DFT results

Formula; Symmetry; System; Functional; Remark; Work function [eV]
Mo8WNb2; C2/m, no. 12; (001) surface, slab thickness = 13.6 Å; r2SCAN; -; 3.64
AlAuTa2; -; (110) thin film, ca. 8 Å thick; PBEsol; -; 4.60
Mn2NbHf; Fm-3m, no. 225; (110) surface, slab thickness = 8.7 Å; PBEsol; -; 4.46
LaYCu2; Fm-3m; (110) surface, 7.5 Å film; r2SCAN; -; 3.00
Zn9Hf2Sc; C2/m, no. 12; (100) surface, slab thickness = 4.2 Å; r2SCAN+SOC; -; 4.18
Ti2CSb; R-3m, no. 166; (11-20) surface, slab thickness = 6.4 Å; HISS; -; 3.84
PtZr2Ge; P2_1/m, no. 11; (010) surface, slab thickness = 7.8 Å; vdW-DF3-opt1; -; 4.03
Al2Ni2PtCo; P4mm, no. 99; (110) surface, slab thickness = 8.0 Å; SOGGA; -; 4.87
Nb5Se4; I4/m; (101) surface, 9.7 Å film; HSE06; -; 3.78
Pt3Ga; I4/mcm; (101) surface, 4.5 Å film; r2SCAN; doubtful: the cells may differ in a second way, such as a distortion that only some of them made, so their differences needn't come from the stated change; 5.33
Sn4Pd2Ir; R-3m, no. 166; (10-11) surface, slab thickness = 10.8 Å; HSE12; -; 4.31
SnGa2Co2; P-3m1, no. 164; (0001) surface, slab thickness = 14.6 Å; r2SCAN+rVV10; -; 4.88
InLaO; P4/nmm, no. 129; (100) surface, slab thickness = 10.1 Å; GAM; -; 2.33
In3Ru; P4_2/mnm, no. 136; (100) surface, slab thickness = 14.0 Å; PBEsol; -; 4.10
Y2PTe; R-3m; (11-20) surface, 6.1 Å film; HSE06; -; 3.18
CrTi5N6; C2/m, no. 12; (010) surface, slab thickness = 13.3 Å; r2SCAN; not the ground state; 3.10